First-principles data

- NiAs-type MoN in P63/mmc, -4.5% uniaxial strain along [0001]: PBEsol density of states N(E) averaged over approximately E$_{F}$ ± 0.2 eV 0.457 states/eV per atom, average Fermi velocity 6.846 10⁵ m/s, strain energy 44.77 meV/atom, axial stress under uniaxial loading (tensile positive) -32.47 GPa
- Au$_{2}$CoIn in P3m1, #156: PBE density of states N(E) averaged over approximately E$_{F}$ ± 0.2 eV 0.865 states/eV per atom, average Fermi velocity 2.848 10⁵ m/s, spin polarization near E$_{F}$ -65.73 %, largest local magnetic moment (spin contribution) 1.595 μB
- Au3Si in Fm-3m: PBEsol density of states N(E) averaged over approximately E$_{F}$ ± 0.2 eV 0.183 states/eV per atom, average Fermi velocity 11.56 10⁵ m/s
- Pb$_{2}$RuTaO$_{6}$ in P4/mmm, #123: PBEsol density of states N(E) averaged over approximately E$_{F}$ ± 0.2 eV 0.312 states/eV per atom, spin polarization near E$_{F}$ -37.40 %, largest local magnetic moment (spin contribution) 0.702 μB